Crystal; Space group; System; Theory; Remark; Smallest-magnitude principal value of the ⁸⁹Y hyperfine tensor [MHz]; ⁸⁹Y hyperfine A-tensor eigenvalue of second-largest magnitude [MHz]; Largest-magnitude principal value of the ⁸⁹Y hyperfine tensor [MHz]
α-quartz germanium dioxide; P3121; aluminum substitutional on germanium next to an yttrium substitutional on germanium, charge -1, spin 1/2, about C1 symmetry, nucleus: Y with 4 O at 2.07 to 2.22 Å, part of the defect, 2.22 Å from the atom with the most spin; DFT-HSE06; the isotropic part lacks core polarization; 4.90; 9.44; 9.63
ordered Hf0.5Zr0.5O2; Pc; lanthanum substitutional on hafnium next to an yttrium substitutional on hafnium, polar orthorhombic phase, Hf and Zr in alternate (001) planes, charge -1, spin 1/2, about C1 symmetry, nucleus: Y with 8 O at 2.15 to 2.94 Å, part of the defect, 2.22 Å from the atom with the most spin; DFT-HSE06; "this charge is never the stable one; the isotropic part lacks core polarization"; 6.96; 8.18; 8.61